Simulation summary

We ran DFT (r2SCAN) on rhombohedral TaV2Co6Ni3 [R-3m, rhombohedral] (remark: doubtful) and found that its formation energy per atom is -0.14 eV atom⁻¹.

When a N dopant on an O site (4-fold site) in orthorhombic ordered Sn0.5Si0.5O2 [Cmmm, orthorhombic] (site fraction 1/16) is calculated with PBE+D3, the total spin magnetic moment of the cell is 1 μB and the largest on-site spin moment is 0.739 μB.

We ran DFT-PBEsol on a neutral Ga-site vacancy (site 1 of 5) in monoclinic ordered GaP0.6As0.4 [Cm, monoclinic] (pure-element reservoirs, 30-atom supercell) (remark: doubtful) and found that its E_form is 2.85 eV.

We ran DFT (r2SCAN) on cubic LiPd2Sb(110) surface [Fm-3m, cubic] (film 6.8 angstroms in thickness) and found that its electron work function is 4.25 eV.

We ran DFT (r2SCAN) on neutral H in an interstitial position in fcc ruthenium metal (27 atoms per supercell) and found that its density of states within about 0.4 eV of the Fermi energy is 0.952 states/eV per atom.

We ran TPSS on a neutral Sb interstitial in gray antimony (Sb) (pure-element reservoirs, 32-atom supercell) (remark: doubtful: it includes the strain energy of another functional's geometry) and found that its E_form is 3.24 eV.

We ran DFT-PBE on hexagonal SrIn2As2(11-20) surface [P63/mmc, hexagonal] (film 4.3 angstroms in thickness) and found that its electron affinity χ is 3.11 eV.

When a neutral Al-site vacancy (site 2 of 3) in hexagonal MoAl5 [P6322, hexagonal] (48 atoms per supercell) is calculated with DFT (r2SCAN), the average outward displacement of the defect's nearest neighbors is -0.041 angstrom and the maximum atomic displacement in the host lattice is 0.098 angstrom.

We ran DFT-PBE on orthorhombic V3Mn(010) surface [Cmmm, orthorhombic] (film 4.2 angstroms in thickness) (remark: doubtful) and found that its electron work function is 4.69 eV.

When the (010) face of rammelsbergite (nickel diarsenide) [Pnnm, orthorhombic] (film 11.5 angstroms in thickness) is calculated with DFT-PBE, the γ_surf is 0.95 J m-2.

When a nanosheet of monoclinic AlVSe2S2 [Pm, monoclinic] (2-layer slab) is calculated with DFT (LDA) (remark: doubtful), the density of states within about 0.2 eV of the Fermi energy is 0.414 states/eV per atom and the spin polarisation in the vicinity of the Fermi level is 29.50 %.

We ran DFT-PBE on a Si dopant on an As site in tetragonal Al3NAs2 [I-4m2, tetragonal] (site fraction 1/10) (remark: doubtful) and found that its total spin magnetic moment of the cell is 0.407 μB and its largest on-site spin moment is 0.054 μB.